{"formula": "NbCoTe2", "sg": "#14", "case": "nanosheet, 2-layer", "xc": "PBE+D3(BJ)", "workfunction [eV]": 4.39}
{"formula": "WMo2ReS8", "sg": "#44", "case": "nitrogen replacing sulfur (site 4 of 4), 6.25% N doping", "xc": "PBE+D3(BJ)", "remark": "doubtful", "N(E) within ~0.4 eV of E_F [states/eV per atom]": 0.172}
{"formula": "In2NP", "sg": "#160", "case": "neutral phosphorus antisite on the indium site (next to 1 N), supercell size: 28 atoms, reference: pure elements", "xc": "DFT-r2SCAN", "defect formation enthalpy ΔH_f [eV]": 0.01}
{"formula": "WP2", "sg": "Cmc21", "case": "(010) surface, 5.6 Å film", "xc": "DFT-PBE", "N(E) within ~0.2 eV of E_F [states/eV per atom]": 0.776}
{"formula": "alpha-Fe", "case": "(001) slab, t_film = 11.2 Å", "xc": "DFT-PBE", "net spin moment [μB/atom]": 2.34}
{"formula": "TiCrAlC", "sg": "#164", "case": "(10-10) slab, t_film = 5.1 Å", "xc": "DFT-PBE", "remark": "doubtful", "workfunction [eV]": 4.32}
{"formula": "CoNi2Si6", "sg": "#71", "case": "(001) slab, t_film = 22.6 Å", "xc": "DFT-PBEsol", "mean distance to the closest neighbouring atom [Å]": 2.296, "slab thickness d between the centres of the outermost atoms [Å]": 20.81, "smallest interatomic separation [Å]": 2.244}
{"formula": "AlGa3Sb4", "sg": "#215", "case": "tin replacing aluminum, 1-in-4 replacement", "xc": "DFT-PBE", "cell length a [Å]": 6.268, "mean distance between the dopant and its 4 nearest neighbours [Å]": 2.857, "lattice volume change on a per-atom basis [%]": 2.551}